Simulation summary

Hg3LaMg3Pd6Sr2 (F222, No. 22) by AM05 (remark: doubtful: it includes the strain energy of another functional's geometry) -> ΔEf -0.52 eV per atom
AlCu12Ge3 (Im-3m, No. 229) by PET-OMAD-S (machine-learned potential) -> ΔEf -0.06 eV per atom